## missing O atom at the (010) 180° domain wall of ferroelectric orthorhombic HfO2 (space group Pca2₁), with the tetragonal pattern reversed and the polar layers in register, which is locally Pbca, at -2% biaxial strain across the polar axis, charge 0, defect at (0.25, 0.75, 0.25) of the non-polar parent's cell, 3-fold O site, one defect per 52 Å² of wall
HSE06 on r²SCAN+rVV10 geometries results
remark: not checked against measurements
E_bind (defect–wall, positive when attractive): 0.018 eV
absolute domain-to-domain energy difference of the defect: 0.000 eV